RbC₈ (rubidium graphite) [Fddd], r2SCAN-relaxed structure, a < b < c by r2SCAN -> specific Sharvin conductance, (111) plane 0.406 ×10¹⁵ S/m²
HfCd [P4/nmm], r2SCAN-relaxed structure by HSE06 -> specific Sharvin conductance, (001) plane 0.349 ×10¹⁵ S/m², specific Sharvin conductance, (100) plane 0.435 ×10¹⁵ S/m², specific Sharvin conductance, (110) plane 0.474 ×10¹⁵ S/m², specific Sharvin conductance, (101) plane 0.436 ×10¹⁵ S/m², specific Sharvin conductance, (111) plane 0.477 ×10¹⁵ S/m²
Zr₃NiO [Cmcm], crystal structure from r2SCAN, cell edges a, c, b in order of increasing length by PBEsol -> specific Sharvin conductance, (001) plane 0.410 ×10¹⁵ S/m², specific Sharvin conductance, (100) plane 0.550 ×10¹⁵ S/m², specific Sharvin conductance, (010) plane 0.402 ×10¹⁵ S/m², specific Sharvin conductance, (110) plane 0.535 ×10¹⁵ S/m², specific Sharvin conductance, (101) plane 0.556 ×10¹⁵ S/m², specific Sharvin conductance, (011) plane 0.444 ×10¹⁵ S/m²
Ca₃Tl₅ [Cmcm], r²SCAN meta-GGA geometry, axes labelled c, a, b from longest to shortest by r2SCAN -> specific Sharvin conductance, (111) plane 0.285 ×10¹⁵ S/m²
Hf2Zn [I4/mmm], r2SCAN structure by PBEsol -> specific Sharvin conductance, (001) plane 0.422 ×10¹⁵ S/m², specific Sharvin conductance, (100) plane 0.673 ×10¹⁵ S/m², specific Sharvin conductance, (110) plane 0.657 ×10¹⁵ S/m², specific Sharvin conductance, (101) plane 0.660 ×10¹⁵ S/m², specific Sharvin conductance, (111) plane 0.651 ×10¹⁵ S/m²
Lu₃SnC [Pm3̄m], r2SCAN-relaxed structure by HSE06 -> specific Sharvin conductance, (001) plane 0.399 ×10¹⁵ S/m², specific Sharvin conductance, (110) plane 0.358 ×10¹⁵ S/m², specific Sharvin conductance, (111) plane 0.355 ×10¹⁵ S/m²
CaAuBi [P6₃mc], r2SCAN-relaxed structure by HSE06 (remark: without dispersion, so weakly bound layers or chains may lie too far apart; its Fermi surface is small, so slight doping could change this greatly) -> specific Sharvin conductance, (0001) plane 0.0230 ×10¹⁵ S/m², specific Sharvin conductance, (101̄0) plane 0.0382 ×10¹⁵ S/m², specific Sharvin conductance, (112̄0) plane 0.0381 ×10¹⁵ S/m², specific Sharvin conductance, (101̄1) plane 0.0353 ×10¹⁵ S/m²
BaBi₃ [Pm3̄m], r2SCAN-relaxed structure by PBEsol (remark: without dispersion, so weakly bound layers or chains may lie too far apart; the lattice has imaginary phonons at 295 K in one or more functionals) -> specific Sharvin conductance, (001) plane 0.546 ×10¹⁵ S/m², specific Sharvin conductance, (110) plane 0.541 ×10¹⁵ S/m², specific Sharvin conductance, (111) plane 0.552 ×10¹⁵ S/m²
BaAu₂In₂ [Pnma], r²SCAN meta-GGA geometry, axes labelled c, a, b from longest to shortest by HSE06 -> specific Sharvin conductance, (111) plane 0.447 ×10¹⁵ S/m²
SrAu₃Ge [P4/nmm], r2SCAN-relaxed structure by LAK -> specific Sharvin conductance, (001) plane 0.549 ×10¹⁵ S/m², specific Sharvin conductance, (100) plane 0.472 ×10¹⁵ S/m², specific Sharvin conductance, (110) plane 0.413 ×10¹⁵ S/m², specific Sharvin conductance, (101) plane 0.560 ×10¹⁵ S/m², specific Sharvin conductance, (111) plane 0.522 ×10¹⁵ S/m²
purple plague (gold dialuminide) by r2SCAN (remark: not checked against measurements) -> specific Sharvin conductance, (001) plane 0.734 ×10¹⁵ S/m², specific Sharvin conductance, (110) plane 0.715 ×10¹⁵ S/m², specific Sharvin conductance, (111) plane 0.757 ×10¹⁵ S/m², ⟨G/A⟩ in the ballistic limit, averaged over all plane normals 0.737 ×10¹⁵ S/m²
L10 NbIr by PBEsol (remark: not checked against measurements; the lattice has imaginary phonons at 295 K in one or more functionals) -> specific Sharvin conductance, (001) plane 1.16 ×10¹⁵ S/m², specific Sharvin conductance, (100) plane 1.23 ×10¹⁵ S/m², specific Sharvin conductance, (110) plane 1.37 ×10¹⁵ S/m², specific Sharvin conductance, (101) plane 1.32 ×10¹⁵ S/m², specific Sharvin conductance, (111) plane 1.37 ×10¹⁵ S/m², ⟨G/A⟩ in the ballistic limit, averaged over all plane normals 1.32 ×10¹⁵ S/m²
Lu₄Ni₁₃C₄ [Cmmm], structure optimized with r2SCAN, axes chosen so that b > a > c by r2SCAN -> specific Sharvin conductance, (001) plane 0.265 ×10¹⁵ S/m², specific Sharvin conductance, (100) plane 0.282 ×10¹⁵ S/m², specific Sharvin conductance, (010) plane 0.303 ×10¹⁵ S/m², specific Sharvin conductance, (110) plane 0.316 ×10¹⁵ S/m², specific Sharvin conductance, (101) plane 0.271 ×10¹⁵ S/m², specific Sharvin conductance, (011) plane 0.282 ×10¹⁵ S/m²
Ni₂Ga₃ [P3̄m1] by HSE06 (remark: not checked against measurements) -> specific Sharvin conductance, (0001) plane 0.495 ×10¹⁵ S/m², specific Sharvin conductance, (101̄0) plane 0.636 ×10¹⁵ S/m², specific Sharvin conductance, (112̄0) plane 0.622 ×10¹⁵ S/m², specific Sharvin conductance, (101̄1) plane 0.607 ×10¹⁵ S/m², ⟨G/A⟩ in the ballistic limit, averaged over all plane normals 0.594 ×10¹⁵ S/m²
CaPdIn₂ [Cmcm], crystal structure from r2SCAN, cell edges a, c, b in order of increasing length by HSE06 -> specific Sharvin conductance, (111) plane 0.479 ×10¹⁵ S/m²
Y2Ir3Si5 [Ibam], r2SCAN structure, axes c < a < b by PBEsol -> specific Sharvin conductance, (111) plane 0.279 ×10¹⁵ S/m²
Ta₃B₂ [P4/mbm] by r2SCAN (remark: not checked against measurements) -> specific Sharvin conductance, (001) plane 0.616 ×10¹⁵ S/m², specific Sharvin conductance, (100) plane 0.455 ×10¹⁵ S/m², specific Sharvin conductance, (110) plane 0.444 ×10¹⁵ S/m², specific Sharvin conductance, (101) plane 0.566 ×10¹⁵ S/m², specific Sharvin conductance, (111) plane 0.537 ×10¹⁵ S/m², ⟨G/A⟩ in the ballistic limit, averaged over all plane normals 0.496 ×10¹⁵ S/m²
K₂Au₃ [Immm], r2SCAN-relaxed structure, a < b < c by HSE06 -> specific Sharvin conductance, (001) plane 0.134 ×10¹⁵ S/m², specific Sharvin conductance, (100) plane 0.290 ×10¹⁵ S/m², specific Sharvin conductance, (010) plane 0.304 ×10¹⁵ S/m², specific Sharvin conductance, (110) plane 0.339 ×10¹⁵ S/m², specific Sharvin conductance, (101) plane 0.280 ×10¹⁵ S/m², specific Sharvin conductance, (011) plane 0.284 ×10¹⁵ S/m²
LuRh₃C [Pm3̄m], r2SCAN-relaxed structure by HSE06 -> specific Sharvin conductance, (001) plane 0.0762 ×10¹⁵ S/m², specific Sharvin conductance, (110) plane 0.0670 ×10¹⁵ S/m², specific Sharvin conductance, (111) plane 0.0673 ×10¹⁵ S/m²
Cs₄Au₇Sn₂ [R3̄m], r2SCAN-relaxed structure by LAK -> specific Sharvin conductance, (0001) plane 0.193 ×10¹⁵ S/m², specific Sharvin conductance, (101̄0) plane 0.129 ×10¹⁵ S/m², specific Sharvin conductance, (112̄0) plane 0.126 ×10¹⁵ S/m², specific Sharvin conductance, (101̄1) plane 0.133 ×10¹⁵ S/m²
Zr₃As₂ [Pnma], r2SCAN-relaxed structure, b < c < a by r2SCAN -> specific Sharvin conductance, (001) plane 0.259 ×10¹⁵ S/m², specific Sharvin conductance, (100) plane 0.230 ×10¹⁵ S/m², specific Sharvin conductance, (010) plane 0.204 ×10¹⁵ S/m², specific Sharvin conductance, (110) plane 0.208 ×10¹⁵ S/m², specific Sharvin conductance, (101) plane 0.257 ×10¹⁵ S/m², specific Sharvin conductance, (011) plane 0.215 ×10¹⁵ S/m²
W₂NiB₂ [Immm], r2SCAN-relaxed structure, a < b < c by PBEsol -> specific Sharvin conductance, (111) plane 0.438 ×10¹⁵ S/m²
BaIrIn₄ [Pmma], r2SCAN-relaxed structure, b < c < a by HSE06 -> specific Sharvin conductance, (001) plane 0.201 ×10¹⁵ S/m², specific Sharvin conductance, (100) plane 0.240 ×10¹⁵ S/m², specific Sharvin conductance, (010) plane 0.311 ×10¹⁵ S/m², specific Sharvin conductance, (110) plane 0.306 ×10¹⁵ S/m², specific Sharvin conductance, (101) plane 0.235 ×10¹⁵ S/m², specific Sharvin conductance, (011) plane 0.300 ×10¹⁵ S/m²
FeB-type hafnium monosilicide [Pnma], r2SCAN-relaxed structure, b < c < a by r²SCAN + spin-orbit coupling -> specific Sharvin conductance, (111) plane 0.192 ×10¹⁵ S/m²